* CdZn3Hg2Mg2S8 (#6): DFT-PBEsol (remark: doubtful: it relaxed to a cell whose proportions differ from the given one's by over 8%) direction-averaged hole mass m_h (harmonic mean) 0.424 m_0, alloy formation enthalpy from the R3m parent compounds MgHgZn2S4 and MgHgCd2S4 2.203 meV/atom
* Sn2Mg2GeO8 (#5): BLYP (remark: doubtful) direction-averaged hole mass m_h (harmonic mean) 2.780 m_0
* potassium azide (#166): DFT-PBEsol direction-averaged hole mass m_h (harmonic mean) 2.167 m_0, Hill-averaged shear modulus G_H 4.28 GPa, Young's modulus (Voigt–Reuss–Hill average) 11.94 GPa, elastic constant C11 22.55 GPa, elastic constant C12 10.99 GPa
* In2AlGa5Te4S4 (Cm): r²SCAN+D3(BJ) (remark: doubtful: the gap is so narrow that the bands may be inverted) direction-averaged hole mass m_h (harmonic mean) 0.283 m_0
* Hg4CdZnSe2Te4 (#5): DFT-PBEsol (remark: doubtful: it relaxed to a cell whose proportions differ from the given one's by over 8%) direction-averaged hole mass m_h (harmonic mean) 0.508 m_0, alloy formation enthalpy from the C2 parent compounds CdHg2SeTe2 and ZnHg2SeTe2 1.126 meV/atom
* ZrTeS4 (#10), 2D form, 2-layer-thick film: r²SCAN+rVV10 (remark: doubtful) direction-averaged hole mass m_h (harmonic mean) 0.179 m_0
* V2SeS3H2 (Pm): r²SCAN+D3(BJ) direction-averaged hole mass m_h (harmonic mean) 1.809 m_0, median energy of optical transitions 3.700 eV, alloy formation enthalpy from the R3m parent compounds VSe2H and VS2H -0.544 meV/atom
* ZnSr2SeO6 (#225): LAK (remark: doubtful) direction-averaged hole mass m_h (harmonic mean) 1.160 m_0
* CrPS3Te (C2/m), sheet, 1 layer: HISS direction-averaged hole mass m_h (harmonic mean) 0.490 m_0, max. atomic spin moment m_s 3.040 μ_B
* Ag2CaGeF8 (#65): DFT-r2SCAN (remark: doubtful) direction-averaged hole mass m_h (harmonic mean) 6.009 m_0
* SnHfS4 (#15): r²SCAN+D3(BJ) direction-averaged hole mass m_h (harmonic mean) 0.803 m_0
* stannic oxide (#164), 2D form, 3-layer-thick film: r²SCAN+D3(BJ) (remark: doubtful) direction-averaged hole mass m_h (harmonic mean) 5.338 m_0
* Mg2NH (#227): DFT-r2SCAN (remark: doubtful) direction-averaged hole mass m_h (harmonic mean) 1.163 m_0
* Cd5Se4Te (I-4): r²SCAN+D3(BJ) direction-averaged hole mass m_h (harmonic mean) 0.230 m_0
* In2BaTe4 (#125): DFT-r2SCAN direction-averaged hole mass m_h (harmonic mean) 0.711 m_0
* AgZnPSO3 (P1): DFT-r2SCAN (remark: doubtful) direction-averaged hole mass m_h (harmonic mean) 2.303 m_0
* CdPb4S3Se2 (#160): EV93 direction-averaged hole mass m_h (harmonic mean) 0.271 m_0
* CuAuF6 (#14): HISS (remark: doubtful) direction-averaged hole mass m_h (harmonic mean) 0.238 m_0
* BaSn5Te6 (C2/m): DFT-PBEsol (remark: doubtful) direction-averaged hole mass m_h (harmonic mean) 0.105 m_0
* In2RbCsO2 (#8): optB86b-vdW direction-averaged hole mass m_h (harmonic mean) 1.306 m_0
* GaAlTl2Se4 (#121): MS0 direction-averaged hole mass m_h (harmonic mean) 0.606 m_0
* CuSc5Se2S6 (#160): DFT-HSE06 direction-averaged hole mass m_h (harmonic mean) 0.799 m_0, alloy formation enthalpy from the F-43m parent compounds Sc5CuS8 and Sc5CuSe8 4.417 meV/atom
* ScIn2AlN4 (I-4): DFT-r2SCAN (remark: doubtful) direction-averaged hole mass m_h (harmonic mean) 3.770 m_0
* CoFCl (#11): rVV10 (remark: doubtful) direction-averaged hole mass m_h (harmonic mean) 8.272 m_0